First-principles data

| compound | case | functional | remark | ¹¹⁵In nuclear quadrupole coupling constant (C_Q) [MHz] |
|---|---|---|---|---|
| melt-quenched amorphous InGaZnO4 (quench rate 270 K/ps) | In atom (bonded to 6 O at 2.09 to 2.35 Å), quenched, defect-free, sample ID 1 | r2SCAN with semicore states | such values missed their lab check, which had only other elements; a learned potential made the glass | 142 |